First-principles data

BCl3 adsorbed on bare Cu(111), coverage 1.14 per nm², intact by rev-vdW-DF2 -> shortest adsorbate–surface Cl–Cu distance 2.48 angstrom